Calculated properties

With rSCAN, we obtain for monoclinic Cd4S3Te in Cm, No. 8 (remark: doubtful: it includes the strain energy of another functional's geometry) a formation energy of -0.70 eV per atom.
Calculations on orthorhombic HfPdGe in Pnma, No. 62 with DFT (PBEsol) yield an elastic Debye temperature of 348.0 K.
Calculations on monoclinic CsKCd2SPo2 in Cm, No. 8 (+2.4% biaxial strain in the (001) plane) with DFT (PBEsol) yield a theoretical band gap of 0.92 eV.
Calculations on RbKAuAs in P21/m with r2SCAN+D4 yield a theoretical band gap of 1.22 eV.